First-principles data

amorphous InGaZnO_x (In/Ga/Zn molar ratio 1/4/1), Zn atom (bonded to 4 O; 2.98 Å from the defect) at interstitial H (charge -1; as a hydroxyl; nearest metals Ga at 2.4 Å, Zn at 2.5 Å, Ga at 2.8 Å, In at 2.8 Å and Zn at 3.0 Å); LAK on r²SCAN geometries (remark: such values missed their lab check; a learned potential made the glass; metals trap two of the electrons, and in HSE06 such forms are almost never as stable as charge +1); ⁶⁷Zn quadrupole coupling C_Q (eQV_zz/h) -29.9 MHz
monoclinic HfO2 (P21/c), La on Hf's site next to Sn on Hf's site, charge 0, spin 1/2, about C1 symmetry, nucleus: Hf with 7 O at 2.00 to 2.34 Å, 2.17 Å from the atom with the most spin; PBEsol on HSE06 geometries (remark: the isotropic part lacks core polarization); A$_{iso}$(¹⁷⁷Hf) -15.5 MHz; ¹⁷⁷Hf anisotropic hyperfine parameter b (A∥ = a + 2b) -0.71 MHz
diamond cubic Si (Fd-3m), Au on Si's site next to S on Si's site, net spin 2 μB at charge +1 and 1 μB at charge 0; HISS (remark: the spin is unsure; such values missed their lab check); reorganization energy in charge state +1, from the optimized geometry of charge state 0 0.19 eV; Huang–Rhys factor S for relaxation in charge state +1 from the geometry of charge state 0 12; 1D effective phonon energy ħΩ, charge +1, +1/0 CCD 16 meV; reorganization energy in charge state 0, from the optimized geometry of charge state +1 0.17 eV; Huang–Rhys factor S for relaxation in charge state 0 from the geometry of charge state +1 11; 1D effective phonon energy ħΩ, charge 0, +1/0 CCD 15 meV
the gas-phase dissociation ZrCl3(dmae) → ZrCl3 + dmae, dmae: 2-dimethylaminoethoxo; PBE0-D3(BJ)//ωB97X-D3(BJ) (remark: not checked against measurements); bond dissociation energy at 0 K 5.33 eV
bare amorphous InGaZnO4, one impact of a neutral 15 eV Ar atom, incident along the normal, on a line that passes 0.86 Å from O 2.0 Å below the top and 1.02 Å from Zn 2.0 Å below the top, slab at 0 K, at the moment of the greatest force on the projectile; r2SCAN (remark: not checked against measurements; one trajectory, not a mean; a learned potential made the glass); potential energy change ΔE$_{pot}$ from the resting slab and far-off projectile 9.22 eV
vitreous TeO$_2$, reaction Te-O + HF → Te-F + H-O of one molecule with one Te-O bond, for one 1.89 Å Te–O bond chosen for its low-energy transition state, attacked Te coordinated by 4 O, leaving O by 2 Te, Te–O–Te angle 107°; PBE0-D3(BJ) on r²SCAN+rVV10 geometries (remark: not checked against measurements; a learned potential made the glass); reactant complex energy with respect to the isolated molecule and the empty glass -0.75 eV
hexagonal palladium silicide (P$\bar{6}$2m), Co impurity, chemical potentials bounded by the elemental phases or spontaneous vacancy formation, competing compounds not considered; optB86b-vdW on r²SCAN geometries (remark: the same calculation in r2SCAN missed its lab check; this route is in doubt); activation energy for Pd-vacancy-mediated diffusion at equilibrium under Pd-rich conditions, referenced to the most stable site 3.23 eV; activation energy for Pd-vacancy-mediated diffusion at equilibrium under Si-rich conditions, referenced to the most stable site 2.15 eV
hafnon (hafnium orthosilicate), W-on-Si substitution (W$_{Si}$); DD-RSH-CAM; distance between W and its nearest neighbor O in the +2 charge state 1.73 Å; displacement of W from the lattice site in charge state +2 0.00 Å; distance between W and its nearest neighbor O in the +1 charge state 1.79 Å; displacement of W from the lattice site in charge state +1 0.00 Å; distance between W and its nearest neighbor O in the 0 charge state 1.83 Å; displacement of W from the lattice site in charge state 0 0.04 Å
rutile stannic oxide, F–Al complex (F$_{O}$–Al$_{Sn}$), charge +1, spin 1/2, about Cs symmetry, nucleus: Sn with 6 O at 2.05 to 2.11 Å, 4.62 Å from the atom with the most spin, mean of 2 alike; HSE06; N↑ − N↓ in the atom's Voronoi cell 0.000 electrons; PAW-sphere s spin population of the atom -0.001 electrons; d-projected spin magnetization within the atom's PAW sphere 0.001 electrons
the gas-phase dissociative ionization e⁻ + MgCl(NiPr2) → Mg(NiPr2)⁺ (rearranged) + Cl + 2 e⁻; PBE0-D3(BJ)//ωB97X-D3(BJ) (remark: not checked against measurements); 0 K thermochemical limit for the reaction 11.32 eV
gas-phase formation of WO$_2$I$_2$ and HCl from WO$_2$ClI and HI by protonolysis; r²SCAN-D4//ωB97X-D3(BJ) (remark: the same calculation in ωB97M-V missed its lab check on transition metals' reaction enthalpies); enthalpy change of the reaction at 298 K 6.0 kJ mol⁻¹
amorphous In-Ga oxide (In:Ga = 1:2), Ga atom (bonded to 4 O; 2.77 Å from the defect) at interstitial H (charge -1; as H on metal; nearest metals Ga at 1.5 Å, Ga at 2.8 Å, Ga at 3.0 Å, Ga at 3.3 Å and In at 3.4 Å); r2SCAN (remark: not checked against measurements; a learned potential made the glass; usually not the lowest form at this charge; without the cell's charged background, about 0.2 eV higher per unit of positive charge; with the core hole its sign may differ); initial-state ΔBE(Ga 1s) vs. the Ga mean in the defect-free film -0.06 eV; initial-state chemical shift of the Ga 1s XPS binding energy from the same atom's defect-free value 0.14 eV